DFT results

Compound & Method & Result \\
\hline
Pna21 LiB3O5(100) on Fd-3m C(110) & r2SCAN+rVV10 & closest atomic contact across the interface 1.46 Å \\
tetragonal YB$_4$ (100) on a monoclinic In$_6$S$_7$ (101) substrate & r2SCAN+rVV10 & closest atomic contact across the interface 1.89 Å; interface dipole Δ -0.61 eV \\
hexagonal VB$_2$ (10$\bar{1}$1) on an olivine-type BeAl$_2$O$_4$ (100) substrate & r2SCAN+rVV10 & closest atomic contact across the interface 1.55 Å; interface dipole Δ 0.97 eV \\
hexagonal MoC (10$\bar{1}$1) on a trigonal BaMg$_2$Sb$_2$ (10$\bar{1}$1) substrate & r2SCAN+rVV10 & closest atomic contact across the interface 2.35 Å; interface dipole Δ 1.01 eV \\